Computed values

Within PBEsol, Si at the In position (SiIn) in zinc-blende indium(III) phosphide in F-43m (defect charge of +1) is found to have a Si–P distance to the 4 nearest P neighbors of 2.31 Å and a Si–P stretching force constant for the 4 nearest P neighbors of 5.7 eV/Å².